crystal; symmetry; case; functional; remark; result
monoclinic SrPd2In5; C2/m, monoclinic; constrained to the SrCu2In5 lattice; MACE-MPA-0 (machine-learned potential); without LO-TO splitting; highest zone-center phonon 206 cm-1
tetragonal Ba2AuAlO4; P4/mmm, tetragonal; -; DFT-r2SCAN; -; formation energy -2.57 eV/atom
Mg2Sc2Cu; I4/mmm; -; DFT-PBEsol; -; "elastic constant C33 60.19 GPa; elastic constant C44 52.89 GPa; Poisson's ratio (Hill average) 0.281; longitudinal speed of sound in a polycrystal 5.373 km/s; transverse speed of sound in a polycrystal 2.965 km/s; elastic Debye temperature 360.9 K"
palmierite-type Ba3Nb2O8; -; (0001) plane strained biaxially by -2.4%; DFT-HSE06; -; calculated band gap 6.20 eV
monoclinic HfZrTi2Ge2Si6; C2, monoclinic; -; GAM; -; density of states within about 0.4 eV of the Fermi level 0.329 states/eV per atom
rhombohedral TaInO2; R-3m, rhombohedral; -; MACE-MPA-0 (machine-learned potential); without LO-TO splitting; highest zone-center phonon 433 cm-1
triclinic Cs2Hg3Zr2S8; P-1, triclinic; -; MACE-MPA-0 (machine-learned potential); -; bulk modulus 12 GPa
SrScNiAs2; I-4m2; -; DFT-PBEsol; -; bulk modulus 62 GPa
cubic VIr; Pm-3m, cubic; -; AM05+SOC; -; magnetic moment 0.79 μB/atom
RuPb4P4; P1; -; DFT-HSE06; doubtful; calculated smallest direct gap 0.575 eV
Ba4TeO3; Pm-3m; -; mTASK; -; electron effective mass 0.49 m_e
monoclinic La3YTeSe3At4; Cm, monoclinic; -; r²SCAN+D3(BJ); -; "density 6.054 g/cm³; mean distance to the nearest neighbour 3.090 Å; lattice constant a 22.94 Å; lattice constant b 4.871 Å; lattice constant c 8.463 Å; β of the conventional cell 97.13 °"
trigonal ZnAl2SnO6; P-3m1, trigonal; -; vdW-DF2; without LO-TO splitting; highest zone-center phonon 828 cm-1
TiTaNbMo3; Cmm2; -; vdW-DF3-opt2; -; volume 16.3 Å³/atom
tetragonal LaPt2As2; I4/mmm, tetragonal; -; DFT-r2SCAN; -; "density of states within about 0.2 eV of the Fermi level 0.463 states/eV per atom; Drude plasma energy (mean over directions) 5.478 eV; Drude plasma energy (in the basal plane) 6.076 eV; Drude plasma energy (along c) 4.023 eV; resistivity times mean free path, ρλ (mean over directions) 12.06 10⁻¹⁶ Ω m²; resistivity times mean free path, ρλ (in the basal plane) 10.29 10⁻¹⁶ Ω m²"
Sc2YAl2N5; R3m; -; DFT (LDA); doubtful: it includes the strain energy of another functional's geometry; formation energy -1.90 eV/atom
monoclinic Sc3Tl2InSe6; C2/m, monoclinic; -; DFT-HSE06; -; calculated band gap 0.88 eV
monoclinic CsRbAg2BrCl3; Cm, monoclinic; -; DFT-PBEsol; -; "transverse speed of sound in a polycrystal 1.198 km/s; elastic Debye temperature 127.7 K"
orthorhombic SnSi3; Pmma, orthorhombic; -; DFT-PBEsol; -; volume 23.1 Å³/atom
CsRbLi3Br5; Cm; -; DFT-r2SCAN; -; volume 30.3 Å³/atom
monoclinic Ca2Mg4Te3S3; C2/m, monoclinic; -; DFT (LDA); -; "hole mass (harmonic mean over directions) 0.379 m_e; energy of mixing from CaMg2S3 and CaMg2Te3 in the P-3m1 structure 90.03 meV/atom"
Ag2PtPd; P4/mmm; -; DFT-PBEsol; -; elastic Debye temperature 253.4 K
monoclinic Ca2SeS2; C2/m, monoclinic; -; DFT-r2SCAN; doubtful; "mean electronic relative permittivity 6.500; long-wavelength refractive index (mean over directions) 2.550"
1T-VS2; P-3m1; +2.4% uniaxial strain along [11-20]; DFT (LDA); -; "density of states within about 0.2 eV of the Fermi level 0.702 states/eV per atom; mean Fermi velocity 3.328 10⁵ m/s; largest spin moment on one atom 0.000 μB; spin polarisation near the Fermi level 2.63 %"